SiH4 on Si-terminated TaSi2(10-12) with 7.9 Br atoms per nm² preadsorbed, slab area 1.53 × 10⁻¹⁴ cm² per cell by rev-vdW-DF2 (remark: this method missed its lab check on clean surfaces; the surface itself rearranges; it may split as it lands; the layer has a lower arrangement that the search missed; may include a further rebuilding of the surface) -> ΔE_ads (negative for stable adsorption) -0.21 eV
cyclo[CCHCHCHCH] adsorbed on Ni-terminated δ-Ni2Si(100) (axes b < a < c) precovered with 15.3 Si per nm², slab area 1.05 × 10⁻¹⁴ cm² per cell by RPBE//rev-vdW-DF2 (remark: the same calculation in rev-vdW-DF2 missed its lab check on clean surfaces) -> formation energy ΔEf with respect to gaseous CH4 and H2 6.92 eV, change in adsorption energy relative to the clean surface (positive = weaker binding) -0.04 eV